We ran WC on CoScZnZr [P4mm, No. 99] (remark: doubtful: it includes the strain energy of another functional's geometry) and found that its ΔHf is -0.3 eV atom⁻¹. We ran r2SCAN+SOC on CHfInTa [P6̄m2, No. 187] (on the lattice of TaNbInC) and found that its mean density of states in a window of roughly ±0.2 eV centred on EF is 0.292 states/eV per atom. We ran MACE-MPA-0 (machine-learned potential) on Ru₃Zn [P6̄m2, No. 187] and found that its mean atomic volume is 14 Å3/atom. When PdMnO2 [R-3m] is calculated with HSE (remark: doubtful: the run may have ended in a false, metastable or unconverged electronic or spin state), the lowest optical-branch frequency at the BZ center (negative for an imaginary mode) is -1332 cm⁻¹. We ran HSE on rock-salt GaN [Fm-3m] (+4.5% biaxial strain in the (110) plane) and found that its density is 6.940 g cm⁻³, its average nearest-neighbour interatomic distance is 2.136 Å, its minimum distance from N to its nearest neighbors is 2.136 Å, its maximum first-shell bond length around nitrogen is 2.199 Å and its εzz (z normal to the (110) plane) is -1.587 %. Experiment gives unstrained GaN (wurtzite, P63mc) a density of 6.1 g/cm³ (300 K). We ran PET-MAD-S 1.6 (machine-learned potential) on LuScIn4S8 [C2/m] and found that its transverse wave speed cT in a polycrystalline solid is 1.886 km/s and its Debye temperature from elastic constants is 219.1 K. When Mo₂SbSn₃ [Fmm2, No. 42] is calculated with rSCAN, the mean density of states in a window of roughly ±0.2 eV centred on EF is 0.464 states/eV per atom. We ran GGA-PBEsol on Nb2S5 [C2/m] (remark: without LO-TO splitting) and found that its highest Γ-point phonon frequency is 482 cm⁻¹.